formula & space group & theory & volume [Å³ per atom] \\
\hline
InLi3P2 & Cmce, No. 64 & HSE06 & 18 \\